Computed values

MgPbO2 (P4mm)
functional: vdW-DF-cx
remark: doubtful: it relaxed to a cell whose proportions differ from the given one's by over 8%
K0: 40 GPa

HfN7Nb4Ta2 (No. 12)
functional: SevenNet-0 (machine-learned potential)
K0: 308 GPa

Ge2SnTe3 (No. 156)
functional: LDA
K0: 42 GPa

Co2GaNb (No. 123)
functional: PET-OMat-S (machine-learned potential)
K0: 185 GPa

Li2O2Pb (No. 19)
functional: PBEsol
K0: 40 GPa

Cr3Si (No. 225)
functional: PBEsol
K0: 231 GPa

RuCoPt2Si8 (P2/m)
functional: PET-OMat-S (machine-learned potential)
K0: 149 GPa

hexagonal diamond Si (P63/mmc)
functional: PBEsol
K0: 94 GPa
expt.: Si (Fd-3m): bulk modulus 98.8 GPa (300 K)